According to DFT-PBEsol, tetragonal Mo₂PbCaO₈ (space group I4̄, tetragonal) has a mass per unit volume of 5.697 g/cm^3, a nearest-neighbor distance averaged over all atoms of 1.902 angstrom, a lattice parameter along the a axis of 5.328 angstrom, a cell parameter along the c axis of 11.65 angstrom, an average distance from Ca to its 8 nearest neighbors of 2.486 angstrom and an average distance from Pb to its 8 nearest neighbors of 2.566 angstrom.
At the DFT-HSE06 level, rhombohedral In₅NAs₃Sb (space group R3m, rhombohedral) (pressurized to 0.5 GPa) shows a N(E) within ~0.2 eV of EF of 0.072 states/eV per atom.